{"formula": "initially unpassivated niobium (110) surface with nitrogen adsorbed to an areal density of 13.0 atoms/nm²", "case": "0.92 nm² supercell", "xc": "r2SCAN+rVV10", "remark": "a rebuilt layer, which a real surface needn't reach; from a provisional projection", "mean ICOHP of the intact back bonds to Nb before the modification (surface Nb bonded to 1 N of the added atoms) [eV]": -1.85, "mean ICOHP of the intact back bonds to Nb after the modification (surface Nb bonded to 1 N of the added atoms) [eV]": -1.64}